DFT results

crystal & symmetry & theory & remark & formation energy [eV/atom] \\
\hline
Cd$_{2}$ZnSeTe$_{2}$ & #8 & PBEsol & - & -0.45 \\
MgAl$_{2}$GeO$_{6}$ & #15 & r2SCAN & doubtful: it includes the strain energy of another functional's geometry & -2.77 \\